DFT results

Ba2Zn3Si in Fmmm, no. 69 was studied in r²SCAN, where its worst-axis resistivity scaling figure of merit ρ0 × λ equals 56.0 ×10⁻¹⁶ Ω m².
ordered SrPd2As1.5P0.5 in P-4m2, no. 115 was studied in r²SCAN, where its worst-axis resistivity scaling figure of merit ρ0 × λ equals 49.3 ×10⁻¹⁶ Ω m².
Within r²SCAN, Sc3Mg2Pt3 in P63/mcm is found to have a worst-axis resistivity scaling figure of merit ρ0 × λ of 18.5 ×10⁻¹⁶ Ω m².
Ba4ZnGa3 in Pmm2, no. 25 was studied in r²SCAN, where its worst-axis resistivity scaling figure of merit ρ0 × λ equals 60.5 ×10⁻¹⁶ Ω m² and its current spin polarization equals -26 %.
La4Au in I4/m, no. 87 was studied in r²SCAN, where its worst-axis resistivity scaling figure of merit ρ0 × λ equals 20.6 ×10⁻¹⁶ Ω m².
Within r²SCAN, LaPt2GaGe in P4/nmm, no. 129 is found to have a worst-axis resistivity scaling figure of merit ρ0 × λ of 33.4 ×10⁻¹⁶ Ω m².
Pt3AgB in C2/m was studied in r²SCAN, where its worst-axis resistivity scaling figure of merit ρ0 × λ equals 14.7 ×10⁻¹⁶ Ω m².
Within r2SCAN+rVV10, SrAg2Sb2 in P4/nmm, no. 129 is found to have a worst-axis resistivity scaling figure of merit ρ0 × λ of 144 ×10⁻¹⁶ Ω m².